DFT results

| Formula | Symmetry | Case | Theory | Surface energy [J/m²] |
|---|---|---|---|---|
| (11-20)-oriented RhAl3S6 surface | R-3 | film 9.0 angstroms in thickness | DFT (r2SCAN) | 0.71 |